DFT results

Zn2STe (space group R3m) / AM05 / volume: 23.6 Å^3/atom
WTiO4 (space group Cmmm), +2% biaxial strain in the (010) plane / PBE / volume: 11.4 Å^3/atom